We ran HSE06 (relaxed in HSE06) on oxygen vacancy (V_O) in a-InGaZnO₄ (average over sites) (remark: a learned potential made the glass; not checked against measurements; the RPA puts such levels lower in energy; some of its traps are shallow in r2SCAN, and may ionise in a larger cell) and found that its trap depth E_c − E_t (+2/0) is -0.12 eV.